[HSE] MgPd2As(001) (Pnma), d_slab = 8.4 Å: computed band gap E_g = 0.0 eV